Formula  Method  Remark  Result
largely disordered IrZr deposited on amorphous ZrO2, with 7 O/nm² at the interface  r2SCAN meta-GGA  a learned potential made the glass  workfunction of the detached gate metal 4.273 eV
crystalline Ni deposited on amorphous Al2O3, with 2 O/nm² at the interface  r2SCAN meta-GGA  a learned potential made the glass  workfunction of the detached gate metal 5.495 eV; unrelaxed work of adhesion 1.974 J/m²
crystalline Al3Ta deposited on amorphous Al2O3, with 2 O/nm² at the interface  r2SCAN meta-GGA  a learned potential made the glass  workfunction of the detached gate metal 4.237 eV; unrelaxed work of adhesion 1.834 J/m²
crystalline TiZrC2 deposited on amorphous HfO2  r2SCAN meta-GGA  a learned potential made the glass  workfunction of the detached gate metal 3.995 eV; unrelaxed work of adhesion 1.833 J/m²